When Mg₂O₄SnZn (space group No. 65) is calculated with DFT (PBE) (remark: doubtful: it includes the strain energy of another functional's geometry), the mixing energy relative to Mg₃ZnO₄ and Sn₃ZnO₄ in the Cmmm structure is 150.5 meV atom⁻¹.